Simulation summary

crystal; case; functional; remark; result
a-InZnO (In:Zn = 1:5); "O atom (bonded to 1 In and 3 Zn; 2.94 Å from the defect) at an O vacancy (charge +2; the missing O was bonded to 1 In and 3 Zn; nearest metals Zn at 1.7 Å, Zn at 1.9 Å, Zn at 2.5 Å, In at 2.7 Å and Zn at 3.3 Å)"; DFT-r2SCAN; "not checked against measurements; a learned potential made the glass; includes a lasting rearrangement of the glass; without the cell's charged background, about 0.2 eV higher per unit of positive charge; with the core hole its sign may differ"; "initial-state O 1s binding-energy shift (relative to its element's mean in the defect-free film) 0.03 eV; initial-state O 1s binding-energy shift (relative to the same atom without the defect) 0.08 eV"
(001)Si/Si3N4 structure; "Si atom (bonded to 3 Si at 2.37 to 2.43 Å; 3.6 Å from the defect's centre; 9.3 Å into the Si from the other interface) at a Si vacancy (charge -2; 9.3 Å into the Si from the interface) in a stack"; r2SCAN ΔSCF on HSE06 geometries; "atoms' shifts narrowly missed their lab check; one small model of the interface; the frozen core made Si's shifts 12% too large in test molecules; not converged with the cell's size"; core-level Si 2p binding-energy shift (relative to the mean line inside the Si without the defect) -1.05 eV
In-Ga-Zn oxide (amorphous, 5:1:6 metal atomic ratio); "O atom (bonded to 1 In and 3 Zn; 3.82 Å from the defect) at an O vacancy holding one H (charge -1; as H on metal; the missing O was bonded to 2 In and 2 Zn; nearest metals Zn at 1.8 Å, In at 1.9 Å, In at 1.9 Å, Zn at 2.5 Å and Zn at 3.1 Å)"; LAK on r2SCAN geometries; "such values missed their lab check; a learned potential made the glass; the structure isn't a minimum in HSE06; metals trap two of the electrons, and in HSE06 such forms are almost never as stable as charge +1; the sign means little, as η is near 1"; quadrupole coupling C_Q of ¹⁷O -0.90 MHz
a-InZnO (In:Zn = 1:3); O atom (of those within 4 Å) whose 1s level changes most at an O vacancy (charge 0); r2SCAN ΔSCF; "not checked against measurements; a learned potential made the glass; most sites may ionize in a larger cell; some sites aren't minima in HSE06; some sites include a lasting rearrangement of the glass"; "core-level O 1s binding-energy shift (relative to its element's mean in the defect-free film, mean over the 11 sites where it's bonded to 1 In and 3 Zn) 0.09 eV; core-level O 1s binding-energy shift (relative to its element's mean in the defect-free film, mean over the 7 sites where it's bonded to 4 Zn) 0.07 eV"